Calculated properties

With r2SCAN, we obtain for SrP$_{4}$ [P2$_{1}$/c] a reciprocal of the direction-averaged inverse hole effective mass of 0.461 mₑ. With PBEsol, we obtain for Ca$_{2}$CdO$_{3}$ [Immm] a reciprocal of the direction-averaged inverse hole effective mass of 1.467 mₑ. With WC, we obtain for Tl2ZrCl4Br2 [C2/m] a reciprocal of the direction-averaged inverse hole effective mass of 1.590 mₑ. With r²SCAN+D3(BJ), we obtain for Lu2B2O4SeS [Cm] (remark: doubtful) a reciprocal of the direction-averaged inverse hole effective mass of 0.739 mₑ. With LDA, we obtain for B2NP [Pmn21] a reciprocal of the direction-averaged inverse hole effective mass of 0.379 mₑ. Calculations on CdZn3O4 [R3m] with r2SCAN yield a reciprocal of the direction-averaged inverse hole effective mass of 0.422 mₑ. Calculations on hafnium molybdate (HfMo$_{2}$O$_{8}$) [P$\bar{3}$m1] with rVV10 (remark: doubtful: it relaxed to a cell whose proportions differ from the given one's by over 8%) yield a reciprocal of the direction-averaged inverse hole effective mass of 2.905 mₑ, an elastic stiffness coefficient c$_{11}$ of 65.04 GPa, an elastic stiffness coefficient c$_{12}$ of 124.1 GPa, an elastic stiffness coefficient c$_{13}$ of 23.93 GPa and an elastic stiffness coefficient c$_{33}$ of 13.14 GPa. With HISS, we obtain for CuAlF$_{6}$ [R$\bar{3}$] (remark: doubtful) a reciprocal of the direction-averaged inverse hole effective mass of 3.681 mₑ. With WC, we obtain for half-Heusler ZrRuTe a reciprocal of the direction-averaged inverse hole effective mass of 0.717 mₑ, a G$_{Hill}$ of 64.82 GPa, a VRH Young's modulus of 170.5 GPa, an elastic stiffness coefficient c$_{11}$ of 246.5 GPa and an elastic stiffness coefficient c$_{12}$ of 107.2 GPa. Calculations on Ba2ScLiO4 [P4/mmm] with PBEsol yield a reciprocal of the direction-averaged inverse hole effective mass of 0.919 mₑ, a G$_{Hill}$ of 26.35 GPa, a VRH Young's modulus of 71.27 GPa, an elastic stiffness coefficient c$_{11}$ of 182.5 GPa and an elastic stiffness coefficient c$_{12}$ of 45.89 GPa. Calculations on Cu$_{2}$Al$_{2}$S$_{2}$TeSe [P1] with PBEsol yield a reciprocal of the direction-averaged inverse hole effective mass of 0.376 mₑ, a G$_{Hill}$ of 31.19 GPa, a VRH Young's modulus of 82.29 GPa, a highest zone-center phonon frequency of the computed cell of 415.8 cm⁻¹, an E$_{mix}$ (ref. CuAlSTe and CuAlSSe, both Cc) of 8.452 meV per atom and a Poisson's ratio (Voigt–Reuss–Hill average) of 0.319. Calculations on KYTe$_{2}$ [P$\bar{3}$m1] with SG4 yield a reciprocal of the direction-averaged inverse hole effective mass of 0.308 mₑ, a G$_{Hill}$ of 16.89 GPa, a VRH Young's modulus of 42.51 GPa, an elastic stiffness coefficient c$_{11}$ of 52.40 GPa and an elastic stiffness coefficient c$_{12}$ of 20.03 GPa. With PBEsol, we obtain for SnHfO$_{3}$ [R$\bar{3}$c] a reciprocal of the direction-averaged inverse hole effective mass of 0.539 mₑ and a structural energy difference relative to the R3m form of 66.70 meV per atom. Calculations on Pb3CdSSe3 [Cm] with GLLB-SC yield a reciprocal of the direction-averaged inverse hole effective mass of 0.297 mₑ. With r²SCAN+D3(BJ), we obtain for Cu$_{2}$CaCl$_{4}$ [P$\bar{4}$2m] (remark: doubtful) a reciprocal of the direction-averaged inverse hole effective mass of 2.910 mₑ. With r2SCAN, we obtain for Ga$_{2}$BNP$_{2}$ [Cm] a reciprocal of the direction-averaged inverse hole effective mass of 0.290 mₑ. Calculations on NaCuAsO4 [I-4] with r2SCAN yield a reciprocal of the direction-averaged inverse hole effective mass of 3.562 mₑ and a maximum site-projected spin moment of 0.705 μ_B. With r2SCAN, we obtain for TiSi$_{6}$C$_{7}$ [R3m] a reciprocal of the direction-averaged inverse hole effective mass of 0.785 mₑ. With HSE06, we obtain for LiRuAs$_{2}$O$_{6}$ [R3] (remark: not the ground state; doubtful) a reciprocal of the direction-averaged inverse hole effective mass of 5.025 mₑ and a maximum site-projected spin moment of 1.740 μ_B. With PBEsol, we obtain for NbOI2 [C2/m] (remark: doubtful) a reciprocal of the direction-averaged inverse hole effective mass of 1.563 mₑ. Calculations on Ba$_{4}$Se$_{3}$SI$_{4}$ [C2] with r2SCAN yield a reciprocal of the direction-averaged inverse hole effective mass of 1.079 mₑ, a highest zone-center phonon frequency of the computed cell of 381.9 cm⁻¹ and an E$_{mix}$ (ref. BaSI and BaSeI, both C2/m) of 4.455 meV per atom. Calculations on ScAlSe₂O₆F₂ [#6] with optB88-vdW (remark: doubtful) yield a reciprocal of the direction-averaged inverse hole effective mass of 2.241 mₑ. With PBEsol, we obtain for SnGeSi$_{2}$O$_{8}$ [P2/m] a reciprocal of the direction-averaged inverse hole effective mass of 1.312 mₑ, a G$_{Hill}$ of 145.2 GPa, a VRH Young's modulus of 365.3 GPa, a Poisson's ratio (Voigt–Reuss–Hill average) of 0.258 and a longitudinal acoustic velocity (polycrystalline average) of 8.902 km/s. Calculations on Sn$_{2}$F$_{3}$Cl [Cmcm] with r²SCAN+SOC yield a reciprocal of the direction-averaged inverse hole effective mass of 1.008 mₑ. Calculations on NaRhS$_{2}$ [R$\bar{3}$m] with LDA yield a reciprocal of the direction-averaged inverse hole effective mass of 1.158 mₑ. With MGGAC, we obtain for RbNbS$_{2}$ [P$\bar{6}$m2] a reciprocal of the direction-averaged inverse hole effective mass of 0.534 mₑ. With r2SCAN, we obtain for CuScCl$_{4}$ [I$\bar{4}$] (remark: doubtful: two programs disagree under PBEsol) a reciprocal of the direction-averaged inverse hole effective mass of 7.914 mₑ. With PBEsol, we obtain for Ba$_{4}$Po$_{3}$Te [Pm$\bar{3}$m] a reciprocal of the direction-averaged inverse hole effective mass of 0.299 mₑ, a G$_{Hill}$ of 16.41 GPa, a VRH Young's modulus of 41.54 GPa, a highest zone-center phonon frequency of the computed cell of 94.48 cm⁻¹, an E$_{mix}$ (ref. BaPo and BaTe, both Fm$\bar{3}$m) of 3.038 meV per atom and a Poisson's ratio (Voigt–Reuss–Hill average) of 0.266. With OFR2, we obtain for Zr$_{2}$TeSe$_{6}$ [C2/m] (remark: doubtful) a reciprocal of the direction-averaged inverse hole effective mass of 1.157 mₑ. With PBEsol+D3(BJ), we obtain for AlAsO4 [P21] (remark: doubtful) a reciprocal of the direction-averaged inverse hole effective mass of 3.149 mₑ. With PBEsol, we obtain for In$_{2}$SeCl$_{4}$ [I4/mmm] a reciprocal of the direction-averaged inverse hole effective mass of 0.377 mₑ, a G$_{Hill}$ of 6.09 GPa, a VRH Young's modulus of 16.24 GPa, an elastic stiffness coefficient c$_{11}$ of 24.35 GPa and an elastic stiffness coefficient c$_{12}$ of 11.97 GPa. With HSE06, we obtain for K$_{3}$Sc$_{3}$Te$_{5}$Se [Cm] a reciprocal of the direction-averaged inverse hole effective mass of 0.324 mₑ, a G$_{Hill}$ of 20.85 GPa, a VRH Young's modulus of 51.77 GPa, a highest zone-center phonon frequency of the computed cell of 253.1 cm⁻¹, an E$_{mix}$ (ref. KScSe$_{2}$ and KScTe$_{2}$, both R$\bar{3}$m) of 8.664 meV per atom and a Poisson's ratio (Voigt–Reuss–Hill average) of 0.242.